Compound & System & Functional & Remark & Energy of the segregated solute minus that of the solute on a substitutional site in bulk Mo [eV] \\
\hline
Au at the Σ17 (530)[001] symmetric tilt boundary in bcc Mo & substituting for Mo 0.5 Å from the boundary plane, one solute atom per 0.87 nm² & DFT (r2SCAN) & this method missed its lab check & -1.16 \\